Calculated properties

formula & case & functional & remark & initial-state O 1s core-level shift (CLS) from the mean O binding energy in the defect-free film [eV] & initial-state chemical shift of the O 1s XPS binding energy from the same atom's defect-free value [eV] \\
\hline
low-density amorphous InGaZnO$_4$ (5.53 g/cm³) & O atom (bonded to 2 In and 1 Ga; 3.28 Å from the defect) at an O vacancy (charge 0; the missing O was bonded to 1 In, 1 Ga and 1 Zn; nearest metals Ga at 1.5 Å, Zn at 1.7 Å, In at 2.1 Å, Ga at 2.8 Å and Ga at 3.3 Å) & r2SCAN meta-GGA & not checked against measurements; a learned potential made the glass; with the core hole its sign may differ & 0.29 & 0.10 \\